Calculated properties

Q: What does PBEsol give for SmCoGe (Pnma, #62)?
A: The magnetization M is 1.77 Bohr magnetons per atom.

Task: estimate the HSEsol result for Sr<sub>2</sub>Fe<sub>2</sub>OSe<sub>2</sub>F<sub>2</sub> (I4/mmm, #139).
Answer: magnetization M 0.89 Bohr magnetons per atom